## SnGe2S6 (space group C2/c), on the lattice of SnGe2Se6
r²SCAN results
ε_s: 8.3

## strontium tin fluoride (SrSnF6) (space group P312), +5.4% shear strain between [11-20] and [1-100]
GGA-PBEsol results
ε_s: 6.0

## indium sulfide (InS) (space group Pnnm), -4.5% biaxial strain in the (010) plane, other dimensions held
GGA-PBEsol results
ε_s: 23.8

## Zn2Cd3S3Te2 (space group C2)
GGA-PBEsol results
remark: doubtful
ε_s: 11.2

## Cu3PS4 (space group Pmn21), +1.6% biaxial strain in the (001) plane
r²SCAN results
ε_s: 10.2

## potassium indium oxide (KInO2) (space group R-3m), on the lattice of KLuO2
GGA-PBEsol results
ε_s: 11.4

## barium strontium calcium sulfide (BaSrCa2S4) (space group Cmmm)
GGA-PBEsol results
ε_s: 16.9

## beryllium cadmium zinc sulfide (BeCdZn2S4) (space group R3m)
r²SCAN results
ε_s: 8.9

## cesium potassium calcium hydride (CsKCaH4) (space group I4mm)
PBEsol+D3(BJ) results
ε_s: 11.9

## Li2CdSiSe2STe (space group Cm), +2.4% biaxial strain in the (001) plane, other dimensions held
r²SCAN results
ε_s: 9.0

## Mg3CdO4 (space group Pmmm), +1.5% uniaxial strain along [100], other dimensions held
r²SCAN results
ε_s: 17.7

## BiAsO4 (space group Pbcn)
GGA-PBEsol results
ε_s: 38.4